crystal, symmetry, case, theory, calculated Eg [eV], expt.
Mg4Sn3SiN8, "P3m1, trigonal", -, r²SCAN, 0.24, -
RuAs4(010) surface, "P21/c, monoclinic", thickness t = 10.2 Å, r²SCAN, 0.23, -
zinc-blende GaAs, -, -, revPBE, 0.58, "band gap = 1.42 eV (cubic, direct)"
Ti2C, Fd-3m, -, PBE, 0.00, -